1. Ga5As3Te3 (space group Cm, monoclinic), temperature: 750: r²SCAN r2SCAN Boltzmann-transport lattice thermal conductivity κ_l along the best-conducting direction at 750 K 3.21 W/m-K, Tr(κ_L)/3 of the isotopically pure material at 750 K (BTE, r2SCAN functional) 3.07 W/m-K, r2SCAN BTE 4ph share of heat-carrying phonon scattering at T = 750 K 13.3 %, phonon mean free path at which the normalized cumulative κ_L reaches 0.5 (BTE with r2SCAN, T = 750 K) 47.5 nm, BTE-calculated LTC along the a axis at 750 K using r2SCAN 3.21 W/m-K, BTE-calculated b-direction phonon thermal conductivity κ_ph at 750 K in r2SCAN 2.75 W/m-K